DFT results

formula & space group & case & theory & remark & stretching force constant between Cu and Ge (the 4 nearest Ge) [eV/Å²] \\
\hline
diamond-cubic Ge & Fd-3m & Cu on Ge's site, charge -3 & GGA-PBEsol & from a small supercell, whose images affect the defect strongly; the host's gap nearly or wholly closes in this functional; sensitive to a small gap between the defect's levels & 7.0 \\